Calculated properties

tetragonal Mg7NiO8 [#123], Va_O^× (site 3 of 4), supercell of 32 atoms | vdW-DF-cx (remark: doubtful: the moment doesn't fit the electron count, so bands are partly filled on this k-mesh) | M_tot per cell: 3.228 Bohr magnetons | maximum atom-resolved spin moment: 1.315 Bohr magnetons
Sr3Bi2 [R-3] | r²SCAN+D3(BJ)-ATM | calculated ε(lowest unoccupied) − ε(highest occupied): 0.056 eV
rhombohedral chromium(III) chloride, isolated sheet, 1-layer | vdW-DF-cx (remark: doubtful) | me*: 3.29 mₑ
tetragonal NiPdSi2 [#99] | r2SCAN meta-GGA | V/N: 12.8 Å^3/atom
(100) tetragonal Pt2CuGa surface [#139], d_slab = 9.9 Å | DFT (PBEsol) | WF: 5.03 eV
Ta2CoAl3 [R-3m], neutral Co vacancy, 24-atom cell | r2SCAN meta-GGA | average outward displacement of the defect's nearest neighbors: -0.059 Å | largest displacement of a host atom: 0.085 Å
tetragonal Ta4WMo5 [#123] | optPBE-vdW (remark: doubtful: it includes the strain energy of another functional's geometry) | formation energy from the elements: -0.17 eV atom⁻¹
tetragonal Ca2Co4Ge3P [#99], Ni_Co (next to 2 Ge and 2 P), 25% Ni doping | r2SCAN meta-GGA | density of states within about 0.4 eV of the Fermi energy: 0.444 states/eV per atom | spin polarisation in the vicinity of the Fermi level: 4.07 % | M_tot per cell: 1.445 Bohr magnetons | maximum atom-resolved spin moment: 1.171 Bohr magnetons